[SevenNet-0 (machine-learned potential)] strontium hexafluorogermanate (SrGeF6) (R-3) (remark: without LO-TO splitting): ω_max(Γ) = 597 cm^-1
[PET-OMAD-S (machine-learned potential)] ordered TlBr0.8I0.2 (C2/m) (remark: without LO-TO splitting): ω_max(Γ) = 87 cm^-1
[r²SCAN+D3(BJ)-ATM] Sn2HfO4 (P42/mbc) (remark: without LO-TO splitting): ω_max(Γ) = 665 cm^-1
[GGA-PBEsol] AsF5Mg (Immm) (remark: without LO-TO splitting): ω_max(Γ) = 758 cm^-1
[MACE-MPA-0 (machine-learned potential)] SnAsO4 (I-4m2) (remark: without LO-TO splitting): ω_max(Γ) = 646 cm^-1
[SevenNet-0 (machine-learned potential)] Ba3O6Sn2Sr (P-3m1) (remark: without LO-TO splitting): ω_max(Γ) = 621 cm^-1
[PET-OMat-S (machine-learned potential)] LaO6RbV2 (Fm-3m) (remark: without LO-TO splitting): ω_max(Γ) = 746 cm^-1
[r²SCAN] Ag2AlTi (P4/mmm), keeping the TiCu2Al lattice (remark: without LO-TO splitting): ω_max(Γ) = 360 cm^-1
[GGA-PBEsol] matlockite-type BaClF (P4/nmm) (remark: without LO-TO splitting): ω_max(Γ) = 284 cm^-1
[LDA] S6TiZr2 (P-31m) (remark: without LO-TO splitting): ω_max(Γ) = 345 cm^-1
[PET-OMat-S+D3(BJ) (machine-learned potential)] mercurous fluoride (HgF) (I4/mmm), P = 0.5 GPa (remark: without LO-TO splitting): ω_max(Γ) = 324 cm^-1
[SevenNet-0 (machine-learned potential)] HfLaO6Sb (P312) (remark: without LO-TO splitting): ω_max(Γ) = 631 cm^-1
[rVV10] ordered Ta0.5Nb0.5Te2 (R3m) (remark: without LO-TO splitting): ω_max(Γ) = 241 cm^-1
[r²SCAN] PtSbZr (Pnma) (remark: doubtful: it relaxed to a cell whose proportions differ from the given one's by over 8%; without LO-TO splitting): ω_max(Γ) = 195 cm^-1
[MACE-MPA-0 (machine-learned potential)] ordered ScAs0.5Sb0.5 (R-3m) (remark: without LO-TO splitting): ω_max(Γ) = 241 cm^-1
[PET-MAD-S 1.6 (machine-learned potential)] Cu4PbSiS4Se2 (Cm) (remark: without LO-TO splitting): ω_max(Γ) = 452 cm^-1